{"compound": "(11-20) InBP2 surface", "space_group": "R3m", "system": "7.3 Å film", "method": "DFT-PBEsol", "surface energy [J/m2]": 0.25}
{"compound": "(110) zinc-blende BP surface", "space_group": "F-43m", "system": "6.4 Å film", "method": "DFT-PBE", "remark": "doubtful: it includes the strain energy of another functional's geometry", "surface energy [J/m2]": 1.95}
{"compound": "(0001) Ni2In3 surface", "space_group": "P-3m1", "system": "5.3 Å film", "method": "DFT (LDA)", "remark": "doubtful: it includes the strain energy of another functional's geometry", "surface energy [J/m2]": 1.28}
{"compound": "(11-20) CuAgBr2 surface", "space_group": "R3m", "system": "8.1 Å film", "method": "PBE+D3(BJ)", "remark": "doubtful: it includes the strain energy of another functional's geometry", "surface energy [J/m2]": 0.19}
{"compound": "MoAl5", "space_group": "P6322", "system": "(10-10) surface, 12.7 Å film", "method": "PET-OMat-S (machine-learned potential)", "surface energy [J/m2]": 1.91}
{"compound": "(010) Si2N2O surface", "space_group": "Cmc2_1", "system": "5.5 Å film", "method": "MACE-MPA-0+D3(BJ) (machine-learned potential)", "surface energy [J/m2]": 2.20}
{"compound": "(11-20) Mg2PCl surface", "space_group": "P-6m2", "system": "6.7 Å film", "method": "DFT (LDA)", "remark": "doubtful: it includes the strain energy of another functional's geometry", "surface energy [J/m2]": 0.47}
{"compound": "(100) tetragonal WO3 surface", "space_group": "P4/ncc", "system": "5.3 Å film", "method": "DFT-PBEsol", "surface energy [J/m2]": 0.89}
{"compound": "(100) Ga3SbS4 surface", "space_group": "I4/mmm", "system": "13.5 Å film", "method": "MACE-MPA-0 (machine-learned potential)", "surface energy [J/m2]": 0.06}
{"compound": "(100) Z-phase NbCrN surface", "system": "6.0 Å film", "method": "DFT-PBE", "remark": "doubtful", "surface energy [J/m2]": 3.01}
{"compound": "(10-10) ZrTaN2 surface", "space_group": "P-3m1", "system": "5.2 Å film", "method": "PET-OMat-S (machine-learned potential)", "surface energy [J/m2]": 1.36}
{"compound": "(001) face-centered cubic Zr surface", "system": "11.3 Å film", "observed": "Zr (α (hcp), P63/mmc): mean surface energy = 1.9 J/m²", "method": "PET-MAD-S 1.6 (machine-learned potential)", "surface energy [J/m2]": 1.61}
{"compound": "(100) NaZnSb surface", "space_group": "P4/nmm", "system": "6.6 Å film", "method": "DFT-PBEsol", "surface energy [J/m2]": 0.45}
{"compound": "(11-20) TaNb2P3 surface", "space_group": "P-6m2", "system": "10.0 Å film", "method": "SevenNet-0 (machine-learned potential)", "surface energy [J/m2]": 1.84}
{"compound": "(110) MnAl surface", "space_group": "P4/mmm", "system": "11.6 Å film", "method": "DFT (LDA)", "remark": "doubtful: it includes the strain energy of another functional's geometry", "surface energy [J/m2]": 2.31}
{"compound": "(0001) hcp Al surface", "space_group": "P6_3/mmc", "system": "11.7 Å film", "observed": "Al (Fm-3m): mean surface energy = 1.1 J/m² (300 K, approximate)", "method": "DFT-PBEsol", "surface energy [J/m2]": 0.90}
{"compound": "Ta2O5", "space_group": "Pmmn", "system": "(010) surface, 19.7 Å film", "method": "DFT-PBEsol", "remark": "doubtful: it includes the strain energy of another functional's geometry", "surface energy [J/m2]": 0.89}
{"compound": "C54 TiGe2", "space_group": "Fddd", "system": "(100) surface, 5.1 Å film", "method": "PW91", "remark": "doubtful: it includes the strain energy of another functional's geometry", "surface energy [J/m2]": 0.89}
{"compound": "(11-20) 15R-ZnS surface", "system": "5.7 Å film", "method": "PBE+U", "remark": "doubtful: it includes the strain energy of another functional's geometry", "surface energy [J/m2]": 0.48}
{"compound": "(010) FeB-type YNi surface", "system": "6.1 Å film", "method": "DFT-PBE", "remark": "doubtful: it includes the strain energy of another functional's geometry", "surface energy [J/m2]": 1.29}
{"compound": "(11-20) Ba2OS surface", "space_group": "R-3m", "system": "6.2 Å film", "method": "PBE+D3(BJ)", "surface energy [J/m2]": 0.95}
{"compound": "(10-10) Mg2ZnO3 surface", "space_group": "P-3m1", "system": "10.3 Å film", "method": "WC", "remark": "doubtful: it includes the strain energy of another functional's geometry", "surface energy [J/m2]": 2.78}
{"compound": "InAl2PAs2", "space_group": "Imm2", "system": "(100) surface, 4.1 Å film", "method": "PBE+D4", "remark": "doubtful: it includes the strain energy of another functional's geometry", "surface energy [J/m2]": 0.75}
{"compound": "(11-20) ordered Al0.5Ga0.5N surface", "space_group": "P3m1", "system": "4.7 Å film", "method": "DFT-PBE", "remark": "doubtful: it includes the strain energy of another functional's geometry", "surface energy [J/m2]": 2.07}
{"compound": "MnPdGe", "space_group": "P-62m", "system": "(10-10) surface, 4.1 Å film", "method": "DFT-PBEsol", "surface energy [J/m2]": 1.55}
{"compound": "(010) ordered NiGe0.5Si0.5 surface", "space_group": "P2_1/m", "system": "6.8 Å film", "method": "DFT-r2SCAN", "remark": "doubtful: it includes the strain energy of another functional's geometry", "surface energy [J/m2]": 1.80}
{"compound": "(0001) TaGe2 surface", "space_group": "P6_222", "system": "9.0 Å film", "method": "DFT-r2SCAN", "remark": "doubtful: it includes the strain energy of another functional's geometry", "surface energy [J/m2]": 1.89}
{"compound": "SnGeO4", "space_group": "P21/c", "system": "(010) surface, 4.7 Å film", "method": "PET-MAD-S 1.6 (machine-learned potential)", "surface energy [J/m2]": 1.21}
{"compound": "FeNi", "space_group": "R-3m", "system": "(11-20) surface, 6.3 Å film", "method": "DFT-PBE", "surface energy [J/m2]": 2.18}
{"compound": "(100) ordered Cd0.5Hg0.5Te surface", "space_group": "Pmn2_1", "system": "9.2 Å film", "method": "DFT-PBE", "remark": "doubtful: it includes the strain energy of another functional's geometry", "surface energy [J/m2]": 0.12}
{"compound": "(110) MoNiSi surface", "space_group": "F-43m", "system": "7.9 Å film", "method": "DFT-r2SCAN", "remark": "doubtful: it includes the strain energy of another functional's geometry", "surface energy [J/m2]": 2.00}
{"compound": "(10-10) Zr2AlN MAX phase surface", "system": "8.4 Å film", "method": "PET-OMat-S (machine-learned potential)", "surface energy [J/m2]": 1.89}